Q: What does r²SCAN give for FeScO3 (R32, #155)?
A: The calculated E_g is 2.1 eV.

Q: What does GW (G₀W₀@LDA) give for tungsten disulfide (P6_3/mmc, #194) (biaxially strained by +0.5% in the (0001) plane)?
A: The calculated E_g is 1.3 eV.
Experimentally, unstrained WS2 (2H, P63/mmc) has a band gap of 1.3 eV (bulk).